{"compound": "Ca3Ga4Si2", "space_group": "No. 12", "system": "+2% strain along the [100] axis, no transverse cell relaxation", "method": "r2SCAN", "electronic density of states near the Fermi level (within about 0.2 eV) [states/eV per atom]": 0.262, "strain-induced change in total energy [meV per atom]": 2.401, "uniaxial stress (tension positive) [GPa]": 1.862}
{"compound": "CuNiTiW", "space_group": "No. 6", "method": "PBEsol", "ΔHf [eV atom⁻¹]": -0.05}
{"compound": "Au2CdGa", "space_group": "No. 194", "method": "LDA (VWN)", "electronic density of states near the Fermi level (within about 0.2 eV) [states/eV per atom]": 0.204}
{"compound": "ordered MgS0.25Se0.5Te0.25", "space_group": "No. 21", "system": "uniaxial strain ∥ [001]: +1.6%", "method": "PBEsol", "mean atomic volume [Å³/atom]": 26.8}
{"compound": "Heusler Co2MnSi", "system": "+1.2% equibiaxial strain in (001)", "method": "HSE06", "electronic density of states near the Fermi level (within about 0.2 eV) [states/eV per atom]": 0.214, "spin polarisation of the electronic states near the Fermi level [%]": 58.94, "largest atomic spin magnetic moment [μ_B]": 3.455, "observed": "unstrained Co2MnSi (L21, Fm-3m): ordered moment = 3.6 μB (for Mn)"}
{"compound": "HfPbRh", "space_group": "No. 62", "system": "in the unit cell of HfRhGe", "method": "vdW-DF2", "electronic density of states near the Fermi level (within about 0.4 eV) [states/eV per atom]": 0.472}
{"compound": "PtTi7", "space_group": "No. 225", "method": "HSE06", "computed bandgap [eV]": 0.00}
{"compound": "Cs4PtO4", "space_group": "C2/m", "system": "-1.5% biaxial strain in the (001) plane", "method": "SevenNet-0 (machine-learned potential)", "mean atomic volume [Å³/atom]": 25.6}
{"compound": "Mn3O8Te", "space_group": "No. 3", "method": "r²SCAN-L", "computed bandgap [eV]": 0.00}
{"compound": "MoMg6", "space_group": "Fm-3m", "method": "LDA", "compression modulus [GPa]": 57}
{"compound": "Al3NbRu4", "space_group": "No. 139", "method": "PET-MAD-S 1.6 (machine-learned potential)", "mean atomic volume [Å³/atom]": 14.0}
{"compound": "ordered MgCu2Si0.5Ge0.5S3Se", "space_group": "No. 8", "method": "HSE06", "computed minimum direct energy gap [eV]": 2.071, "hole conductivity effective mass (directional harmonic mean) [m0]": 0.574}